Simulation summary

Compound & Symmetry & Case & Theory & Remark & Result & lab value \\
\hline
Pt$_{2}$CoFe & #216 & - & PET-OMat-S (machine-learned potential) & - & elastic constant C11 114.6 GPa; elastic constant C12 229.4 GPa; elastic constant C44 51.82 GPa & - \\
Mn3Ni5 & Im-3m & - & PET-OMat-S (machine-learned potential) & - & elastic constant C11 144.9 GPa; elastic constant C12 162.4 GPa; elastic constant C44 119.8 GPa & - \\
SnZrS$_{4}$ & #115 & - & MACE-MPA-0 (machine-learned potential) & - & elastic constant C11 59.02 GPa; elastic constant C12 111.9 GPa; elastic constant C13 33.96 GPa; elastic constant C33 52.59 GPa; elastic constant C44 -108.7 GPa & - \\
Ta$_{3}$Sr$_{2}$NaO$_{10}$ & #123 & - & PBE & doubtful: the cell is unstable against strain in DFT & elastic constant C11 284.9 GPa; elastic constant C12 26.55 GPa; elastic constant C13 49.64 GPa; elastic constant C33 116.3 GPa; elastic constant C44 -371.9 GPa & - \\
Mo3PdPt2Si3 & P3m1 & - & PET-OMat-S (machine-learned potential) & - & elastic constant C11 189.2 GPa; elastic constant C12 188.0 GPa; elastic constant C13 122.5 GPa; elastic constant C33 198.6 GPa; elastic constant C44 6.35 GPa & - \\
Ru$_{4}$GeSi & #187 & - & MACE-MPA-0 (machine-learned potential) & - & elastic constant C11 347.4 GPa; elastic constant C12 366.9 GPa; elastic constant C13 194.4 GPa; elastic constant C33 359.3 GPa; elastic constant C44 25.95 GPa & - \\
HfSiC$_{2}$ & #160 & - & PBEsol & doubtful: the cell is unstable against strain in DFT & elastic constant C11 291.5 GPa; elastic constant C12 97.86 GPa; elastic constant C13 99.72 GPa; elastic constant C33 373.7 GPa; elastic constant C44 -15.18 GPa & - \\
Nb$_{2}$LiKO$_{6}$ & #146 & - & MACE-MPA-0+D3(BJ) (machine-learned potential) & - & elastic constant C11 123.9 GPa; elastic constant C12 20.87 GPa; elastic constant C13 34.67 GPa; elastic constant C33 183.8 GPa; elastic constant C44 -12.32 GPa & - \\
Al$_{2}$ScBAs$_{4}$ & #156 & - & PET-MAD-S 1.6 (machine-learned potential) & - & elastic constant C11 109.4 GPa; elastic constant C12 40.14 GPa; elastic constant C13 45.61 GPa; elastic constant C33 173.0 GPa; elastic constant C44 -414.6 GPa & - \\
MgSrOS & #160 & - & MACE-MPA-0 (machine-learned potential) & - & elastic constant C11 -7.09 GPa; elastic constant C12 160.8 GPa; elastic constant C13 43.37 GPa; elastic constant C33 138.2 GPa; elastic constant C44 13.57 GPa & - \\
IrOTe & #156 & - & MACE-MPA-0 (machine-learned potential) & - & elastic constant C11 96.07 GPa; elastic constant C12 64.44 GPa; elastic constant C13 31.44 GPa; elastic constant C33 47.12 GPa; elastic constant C44 -8.80 GPa & - \\
Sn$_{2}$Mn$_{3}$Ti$_{3}$ & #187 & - & SevenNet-l3i5 (machine-learned potential) & - & elastic constant C11 117.4 GPa; elastic constant C12 68.06 GPa; elastic constant C13 73.98 GPa; elastic constant C33 168.0 GPa; elastic constant C44 -24.48 GPa & - \\
ZnSiPSb & #160 & - & PET-MAD-S 1.6 (machine-learned potential) & - & elastic constant C11 60.25 GPa; elastic constant C12 65.87 GPa; elastic constant C13 36.80 GPa; elastic constant C33 113.8 GPa; elastic constant C44 29.63 GPa & - \\
Pb$_{3}$Si$_{7}$ & #119 & - & PET-OMat-S (machine-learned potential) & - & elastic constant C11 85.47 GPa; elastic constant C12 30.69 GPa; elastic constant C13 46.18 GPa; elastic constant C33 86.46 GPa; elastic constant C44 -23.86 GPa & - \\
cubic Ag2O & Pn-3m & - & LDA & - & elastic constant C11 104.5 GPa; elastic constant C12 103.8 GPa; elastic constant C44 -4.90 GPa & - \\
wurtzite aluminium antimonide & #186 & in the GaSb lattice & PBE & doubtful & elastic constant C11 92.82 GPa; elastic constant C12 34.00 GPa; Poisson's ratio (Hill average) 0.263; longitudinal speed of sound in a polycrystal 4.637 km/s & unstrained AlSb (F-43m): Poisson's ratio 0.26 (polycrystal, 298 K), longitudinal speed of sound 4.91 km/s \\